DFT results

TaPd (space group No. 129), Ti on the Pd site (Ti_Pd), 1 in 16 by r2SCAN => mean density of states in a window of roughly ±0.4 eV centred on EF 0.648 states/eV per atom